When a neutral K vacancy defect in K₂PtTe₂ in No. 12 (supercell size: 35 atoms, reference: pure elements) is calculated with PBEsol, the defect formation energy is 2.2 eV.